Calculated properties

## CaPd2As2P2 (Immm)
revTPSS results
remark: doubtful: it includes the strain energy of another functional's geometry
formation energy referenced to the I4/mmm phases of CaPd2P4 and CaPd2As4: 30.11 meV/atom